Simulation summary

According to r²SCAN, TaAs2 (P4/nmm) has a calculated band gap of 0.00 eV.
At the HSE06 level, WCu$_{2}$Ni (No. 139) shows a calculated band gap of 0.00 eV.
According to HSEsol+SOC, Sr2ZrPbO6 (R3) has a calculated band gap of 3.85 eV.
According to HSE06, CrSnGe (No. 107) has a calculated band gap of 0.76 eV.
According to HISS+SOC, NbMoRhAl (No. 99) has a calculated band gap of 0.00 eV.
According to evGW0@r2SCAN, PtS$_{2}$O$_{8}$ (No. 12) has a calculated band gap of 5.19 eV.
As measured, unstrained Ag2ZnSiS4 (monoclinic, Pc) has a band gap of 3.28 eV (direct). According to LDA, Ag2ZnSiS4 (Pmn21) (+2% biaxial strain in the (001) plane) has a calculated band gap of 1.12 eV.
According to revPBE0, ScGaAlN$_{3}$ (No. 44) (+1.5% uniaxial strain along [010], other dimensions held) has a calculated band gap of 3.70 eV.
According to HSEsol+SOC, VNb$_{2}$C$_{2}$ (No. 71) has a calculated band gap of 0.00 eV.
At the r²SCAN level, Ti$_{5}$In (No. 123) shows a calculated band gap of 0.00 eV.
At the HSEsol level, SrCa$_{2}$Ga$_{4}$ (No. 71) (+3.6% biaxial strain in the (001) plane) shows a calculated band gap of 0.00 eV.
At the GGA-PBEsol level, CdHgSTe (R3m) (-3.6% biaxial strain in the (10-10) plane, other dimensions held) shows a calculated band gap of 0.00 eV.
According to GW (G0W0@r2SCAN), CaZrSe$_{2}$ (No. 194) has a calculated band gap of 0.42 eV.
At the WC level, La$_{3}$Ag (No. 123) (on the lattice of La3Cu) shows a calculated band gap of 0.00 eV.
According to HSE06, ZnC4H4SeS3 (P1) (at 2 GPa) has a calculated band gap of 2.86 eV.
According to WC, Rb$_{2}$HgSe (No. 225) (on the lattice of Cs2HgSe) has a calculated band gap of 1.82 eV.
At the HSE06 level, Ta$_{2}$NbSi$_{2}$ (No. 127) shows a calculated band gap of 0.00 eV.
According to PBE0-1/3, HfZr$_{4}$Se$_{10}$ (No. 164) (+3% uniaxial strain along [11-20]) has a calculated band gap of 2.07 eV.
According to CAM-B3LYP+SOC, AgCuCdSiTe$_{4}$ (No. 82) (+1% biaxial strain in the (110) plane) has a calculated band gap of 3.20 eV.
At the HSE06 level, Sc$_{2}$Ru$_{4}$BCSi$_{2}$ (No. 38) (on the lattice of Sc2Co4BCSi2) shows a calculated band gap of 0.00 eV.
At the CAM-B3LYP level, Ca$_{2}$OTe (No. 129) shows a calculated band gap of 5.62 eV.
According to GW (G0W0@HSE06), C$_{4}$O$_{6}$ (No. 14) has a calculated band gap of 6.70 eV.
At the r²SCAN level, HfTiPd$_{2}$W$_{2}$ (No. 44) (+2.25% uniaxial strain along [010]) shows a calculated band gap of 0.00 eV.
In the lab, YP (Fm-3m) shows a band gap of 1.0 eV. At the vdW-DF-C09 level, NaCl-type yttrium phosphide shows a calculated band gap of 0.00 eV.
Experimentally, GeO2 (rutile, P42/mnm) has a band gap of 4.68 eV. According to optB88-vdW, GeO$_{2}$ (germanium dioxide) (No. 70) has a calculated band gap of 1.43 eV.
At the GGA-PBEsol level, CuHg$_{2}$InTeS$_{3}$ (No. 1) (on the lattice of CuHg2GaTeS3) (remark: doubtful: the gap is so narrow that the bands may be crossed or inverted) shows a calculated band gap of 0.02 eV.
At the GW (G0W0@r2SCAN) level, IO$_{2}$F (iodyl fluoride) (No. 9) (+2% biaxial strain in the (010) plane) shows a calculated band gap of 4.01 eV.
According to M06-SX, In2AlGaB2As6 (P1) has a calculated band gap of 1.05 eV.
According to HSE06, Mn2CoSn3 (Cmmm) has a calculated band gap of 0.00 eV.
Experimentally, MgSnO3 (phase not stated) has an optical gap of 3.38 eV (film, direct allowed, spray-deposited from 1:1 Mg:Sn solution, annealed at 500 C, Tauc plot). At the r2SCAN+rVV10 level, MgSnO$_{3}$ (magnesium metastannate) (No. 11) (on the lattice of MgGeO3) shows a calculated band gap of 2.02 eV.
Measurements on LaGaO3 (orthorhombic perovskite, Pnma) find a band gap of 4.4 eV. At the RS-DDH level, rhombohedral perovskite lanthanum gallate shows a calculated band gap of 5.90 eV.
At the DD-PBE0 level, Cs2PbGeBr6 (R-3) (at 3 GPa) shows a calculated band gap of 1.64 eV.